Computed values

DFT-r2SCAN gives NiTc₂O₈ in P3̄, #147 (remark: the magnetic order is undecided) a net magnetic moment of 0.18 μB per atom. r2SCAN+U gives CrVBr₆ in Fdd2, #43 a net magnetic moment of 0.62 μB per atom.